Simulation summary

When the oxygen adatom on the (321) face of molybdenum with a pre-existing C5H5 adlayer of 2.4 rings per nm² (1.67 nm² cell) is calculated with optB88-vdW//rev-vdW-DF2 (remark: the same calculation in rev-vdW-DF2 missed its lab check on clean surfaces; the layer has a lower arrangement that the search missed), the E_form using H2O gas and H2 gas as references is -1.82 eV.

We ran optB88-vdW//rev-vdW-DF2 on SiH3SiH2_ad on the Si termination of tetragonal WSi2(112) already bearing F adatoms at an areal density of 16.9 nm⁻² (1.24 nm² cell) (remark: the same calculation in rev-vdW-DF2 missed its lab check on clean surfaces; the surface itself rearranges; the layer rearranges into a lower form than its reference; may include a further rebuilding of the surface) and found that its E_form using SiH4 gas and H2 gas as references is 0.38 eV and its ΔΔE_ads vs. clean surface (positive = weaker binding) is 1.35 eV.

When SiH3SiH2 on Ir(111) with 1.9 hfac nm⁻² preadsorbed (1.61 nm² cell, hfac: hexafluoroacetylacetonate) is calculated with RPBE//rev-vdW-DF2 (remark: the same calculation in rev-vdW-DF2 missed its lab check on clean surfaces; an adsorbed state may be short-lived; only a state on top of the layer, and a chemisorbed one may have been missed), the E_form using SiH4 gas and H2 gas as references is 1.70 eV.

We ran optB88-vdW//rev-vdW-DF2 on atomic H adsorbed on Ru(10-15) precovered with 3.0 tmm per nm² (1.35 nm² cell, tmm: trimethylenemethane) (remark: the same calculation in rev-vdW-DF2 missed its lab check on clean surfaces; the search may have missed a lower arrangement of the layer) and found that its formation energy referenced to gas-phase H2 is -0.46 eV and its ΔΔE_ads vs. clean surface (positive = weaker binding) is 0.15 eV.

We ran HISS on an H-occupied O vacancy in amorphous In-Sc oxide with In:Sc = 5:1 (mean over sites, Fermi level at the conduction band minimum, against ½O2 and ½H2) (remark: a learned potential made the glass; not checked against measurements; some of its traps are shallow in r2SCAN, and may ionise in a larger cell; at some sites another trap is over 1 eV lower) and found that its formation energy in charge state -1 is 4.92 eV.

When a-In-Ga-Zn-O (In:Ga:Zn = 3:1:2) containing an O_i defect (at a site where it rests at charge 0 as a peroxide ion, with O bonded to Ga at 1.86 Å, In at 2.27 Å, and O bonded to Zn at 2.02 Å, In at 2.32 Å, Fermi level at the conduction band minimum, against ½O2) is calculated with HSE06 (relaxed in HSE06) (remark: a learned potential made the glass; not checked against measurements, and a related check on crystals missed; one site in one model), the formation energy in charge state -1 is 0.56 eV and the formation energy in charge state -2 is -0.51 eV.

When SiClI adsorbed on CoSi2(110) exposing both Co and Si atoms is calculated with optB88-vdW//rev-vdW-DF2 (remark: the same calculation in rev-vdW-DF2 missed its lab check), the reaction energy of formation from gaseous HCl, SiH4, HI and H2 is -2.60 eV.

We ran HSE06 on a Si-site vacancy close to the SiO2/Si0.25Ge0.75(001) interface with relaxed Si0.25Ge0.75 (1.0 Å into the Si0.25Ge0.75 from interface 1, at a site bonded to 1 Ge + 1 O + 2 Si, Fermi level at the VBM of Si0.25Ge0.75, against Si) (remark: one site in one model; includes a wider rearrangement of the stack; not checked against measurements) and found that its defect formation energy in charge state +2 is 3.65 eV and its defect formation energy in charge state -1 is 2.77 eV.

When N(CH3)2(ads) on Mo3Si(110) with Si termination and a precoverage of 11.8 Si/nm² (1.35 nm² cell) is calculated with r2SCAN+rVV10//rev-vdW-DF2 (remark: the same calculation in rev-vdW-DF2 missed its lab check on clean surfaces; the surface itself rearranges), the formation energy referenced to gas-phase CH4, NH3 and H2 is 0.94 eV and the ΔΔE_ads vs. clean surface (positive = weaker binding) is -0.26 eV.

When Hf(cyclo[CCHCHCHCH])(CH3)2Cp adsorbed on Hf/N-terminated HfN(100) is calculated with optB88-vdW//rev-vdW-DF2 (remark: the same calculation in rev-vdW-DF2 missed its lab check), the E_form (ref. Hf(s), CH4(g), H2(g)) is 8.07 eV.

When V_Si near the SiO2/4H-SiC(1-100) interface (2.1 Å into the 4H-SiC from interface 2, at a site bonded to 4 C, Fermi level at the VBM of 4H-SiC, against Si) is calculated with r2SCAN (remark: one site in one model; the defect moves or rebonds away from this site; includes a wider rearrangement of the stack; not checked against measurements), the defect formation energy in charge state +2 is 3.43 eV, the defect formation energy in charge state +1 is 4.20 eV and the defect formation energy in charge state 0 is 6.34 eV.

When H adatom on Al/Rh-terminated RhAl(110) pre-dosed with CH2CHCH2 at 3.0 nm⁻² (1.01 nm² cell) is calculated with RPBE//rev-vdW-DF2 (remark: the same calculation in rev-vdW-DF2 missed its lab check on clean surfaces), the formation energy referenced to gas-phase H2 is -0.40 eV and the ΔΔE_ads vs. clean surface (positive = weaker binding) is -0.03 eV.